gaseous Ru(EtCp)Cl by ωB97X-D3(BJ) -> μ 4.42 D
SiC (polytype 4H, P63mc) with 7.6×10²⁰ cm⁻³ of Al impurities at 1.56% occupancy of the C sublattice, periodically repeated neutral dopants, h site coordinated by 4 Si, r2SCAN lattice constants of the pristine host, site symmetry 3m, no SOC by HSE06 on r2SCAN geometries (remark: not checked against measurements; another form is close in energy, and other methods may prefer it) -> calculated mean energy of the lowest minority-spin impurity band in the gap (above the valence band edge) 1.08 eV, calculated bottom of the lowest minority-spin impurity band in the gap (above the valence band edge) 1.04 eV, calculated top of the lowest minority-spin impurity band in the gap (above the valence band edge) 1.09 eV, fractional occupancy of the lowest in-gap impurity band in the minority spin channel 100 %, share on Al of the lowest minority-spin impurity band in the gap 20 %, contribution from atoms neighbouring the Al impurity to the lowest-lying minority-spin defect band in the gap 31 %
near-interface Sn_Ga with added F in a-SiO2/a-InGaZnO4 (model 2), 2.5 Å deep in a-InGaZnO4, measured from interface 1 by HSE (remark: one site in one model; includes a wider rearrangement of the stack; not checked against measurements) -> binding energy (positive if bound) relative to interstitial F 7.0 Å into the amorphous InGaZnO4, Fermi level at mid-gap of amorphous InGaZnO4 0.27 eV, binding energy (positive if bound) relative to interstitial F 7.0 Å into the amorphous InGaZnO4, Fermi level at the CBM of amorphous InGaZnO4 0.27 eV
tantalum monocarbide (space group Fm-3m), random distribution of Cl on the C sublattice, 12.0 defects per 100 lattice sites, i.e. 24% of the C sublattice by GGA-PBEsol (remark: the lattice partly rebuilt itself on relaxing; a cell changed shape, which a film might not allow; not fully relaxed) -> volumetric mass density 13.1 g/cm^3, volume change relative to the perfect crystal with the same number of lattice sites (uncertainty at least 0.5 percentage points) 14.8 %
subsurface interstitial N under the stepped Mo(321) surface, 1.8 N atoms/nm², most stable site 2.15 to 4.3 Å deep by rev-vdW-DF2 (remark: this method missed its lab check on pure metals) -> absorption energy of N relative to NH3(g) − 3/2 H2(g) (negative = exothermic) 1.08 eV, energy referenced to nitrogen adsorbed on the surface 1.88 eV
chlorinated m-HfO2(-111), terminal Cl 2.3 nm⁻², bridging Cl 6.9 nm⁻², etch step *HfCl2 + *O + HF(g) + HF(g) → *HfCl2-F + *O-H + HF(g) (HF splitting its H-F bond over HfCl2 and O, with a second HF as the proton's relay), at a site where one Hf atom starts bonded to O at 1.98, O at 2.03, O at 2.06, O at 2.17, O at 2.31, Cl at 2.42, Cl at 2.73 Å, 1.31 nm² cell by transition-state theory on rev-vdW-DF2//r2SCAN+rVV10 (remark: not checked against measurements; a higher saddle may lie on the way; includes the strain of a crowded layer) -> log10 k (k in s⁻¹) at 25 °C, starting from the adsorbed state -10.7, log10 k (k in s⁻¹) at 250 °C, starting from the adsorbed state -1.7, log10 k (k in s⁻¹) at 600 °C, starting from the adsorbed state 3.0
gas-phase electron–Si2H5 collision process yielding the SiH3SiH⁺ fragment ion, a neutral H atom and 2 free electrons by ωB97M-V//ωB97X-D3(BJ) (remark: not checked against measurements) -> thermodynamic threshold energy at 0 K 11.16 eV
amorphous phase of In-Ga-Zn-O with 1:1:4 cation stoichiometry, O atom (bonded to 2 In and 1 Ga; 3.45 Å from the defect) at interstitial H (charge +1; as a hydroxyl; nearest metals Zn at 2.3 Å, Zn at 2.5 Å, Zn at 2.5 Å, In at 2.6 Å and Ga at 2.7 Å) by LAK on r2SCAN geometries (remark: such values missed their lab check; a learned potential made the glass) -> nuclear quadrupole coupling constant C_Q of ¹⁷O 4.15 MHz
amorphous InGaZnO4 of low density (4.75 g/cm³), O atom (bonded to 3 In and 1 Zn at 1.99 to 2.19 Å), defect-free, quenched sample 6 by HSE06 on r2SCAN geometries (remark: such values missed their lab check; a learned potential made the glass) -> nuclear quadrupole coupling constant C_Q of ¹⁷O 2.80 MHz
HNEt2 adsorbed on bare NiAl(110), coverage 1.08 per nm², intact by vdW-DF2 (remark: the same calculation in r2SCAN+rVV10 missed its lab check) -> adsorption energy, defined as E(adsorbate/surface) − E(surface) − E(free adsorbate) -0.81 eV
Zn-doped wurtzite GaN with 18.8% cation substitution and compensating N vacancies on 6.25% of N sites, cell and ions relaxed to zero stress, single Ga39Zn9N45 SQS cell by r²SCAN (remark: not checked against measurements) -> vL along c at constant D 7.40 km/s
a-SiO2 (4.1 Si-CH3/nm²), (cyclopentadienyl)tris(dimethylamido)hafnium adsorbed, supercell area of 1.45 nm² by transition-state theory on HSE06-D3(BJ)//r2SCAN+rVV10 (remark: not checked against measurements; one patch of a glass that a learned potential made; the slab may have a lower form) -> Arrhenius activation energy of molecular desorption at 250 °C 0.78 eV, log10 of the rate coefficient for molecular desorption in s⁻¹ at 150 °C 9.3, log10 of the rate coefficient for molecular desorption in s⁻¹ at 250 °C 11.1, log10 of the rate coefficient for molecular desorption in s⁻¹ at 350 °C 12.3, log10 of the rate coefficient for molecular desorption in s⁻¹ at 450 °C 13.2
OH-terminated a-Al2O3 with 7.2 HCl/nm² adsorbed (rearranged structure), cell area 1.11 nm² by r2SCAN+rVV10 (remark: a rebuilt layer, which a real surface needn't reach; one patch of a glass that a learned potential made) -> ⟨q_Bader⟩ before modification, lifted surface Al bonded to 3 added Cl 2.57 e, average Bader atomic charge after the modification, for lifted surface Al bonded to 3 of the added Cl 2.50 e, ⟨d(Al–O)⟩ before modification (unbroken back bonds, lifted surface Al bound to 3 added Cl) 1.832 angstrom, average length of the remaining back bonds to O on the modified surface, for lifted surface Al binding 3 added Cl 1.787 angstrom
SiO2 on the {0001} faces of 4H-SiC, Si atom (bonded to 4 C at 1.84 to 1.99 Å; bonded to the added C; 3.2 Å into the 4H-SiC from the interface at the Si face (0001) of 4H-SiC) at interstitial C (charge +2; 4.2 Å into the 4H-SiC from the interface at the Si face (0001) of 4H-SiC) in a stack by PBEsol ΔSCF on HSE06 geometries (remark: atoms' shifts narrowly missed their lab check; one small model of the interface; a final state kept from drawing electrons into an empty level; the frozen core made Si's shifts 12% too large in test molecules) -> Si 2p core-level shift relative to the same atom in the defect-free structure 1.34 eV, Si 2p chemical shift due to initial-state effects, relative to the same atom in the defect-free system 1.46 eV, core-hole screening contribution to the Si 2p shift with respect to the same atom in the absence of the defect -0.12 eV
gaseous W(CH3O)(OH)Cl2 by PBE0-D3(BJ)//ωB97X-D3(BJ) (remark: strong spin-orbit coupling is left out) -> S–T gap (E_singlet − E_triplet) 23.2 kJ mol⁻¹
Ti replacing one Rh atom at a depth of 0.5 Å in Si-terminated RhSi(011) (MnP structure), b < a < c setting by BEEF-vdW on rescaled rev-vdW-DF2 geometries (remark: the same calculation in rev-vdW-DF2 missed its lab check on pure metals) -> Ti_Rh defect formation energy with chemical potentials from solid Ti and solid Rh 1.05 eV, E_segr from a like site at 3.3 Å depth to this site (negative if exothermic) 0.21 eV